Simulation summary

Q: What does DFT (PBEsol) give for As6BiGa7 (space group #119)?
A: The cell volume per atom is 24 A^3/atom.

Task: estimate the r2SCAN meta-GGA result for AuPdZn (space group #107) (+2.25% biaxial strain in the (001) plane).
Answer: density of states within about 0.2 eV of the Fermi energy 0.313 states/eV per atom, average vF 8.646 10⁵ m/s, energy difference ΔE with respect to the unstrained lattice -0.116 meV/atom and mean biaxial stress (tension positive) 0.329 GPa

Task: estimate the HSE06 hybrid DFT result for GeTaW (space group #129).
Answer: softest optical mode frequency at q = 0 (negative if unstable) 79.32 1/cm

Task: estimate the r2SCAN meta-GGA result for AsCdLaO (space group #129).
Answer: softest optical mode frequency at q = 0 (negative if unstable) 49.41 1/cm

Q: What does LAK give for AlGaInP4Sb (space group #6) (remark: doubtful: it includes the strain energy of another functional's geometry)?
A: The E_f is -0.2 eV atom⁻¹.

Q: What does revTPSS give for Ag2RuW (space group #119)?
A: The density of states within about 0.2 eV of the Fermi energy is 0.603 states/eV per atom and the average vF is 2.887 10⁵ m/s.

Task: estimate the BEEF-vdW result for Fr2AgAu5S4 (space group P-1).
Answer: E_f -0.5 eV atom⁻¹

Task: estimate the r2SCAN meta-GGA result for cadmium pyroarsenate (Cd2As2O7) (space group #15).
Answer: ω_max(Γ) of the simulation cell 948.8 1/cm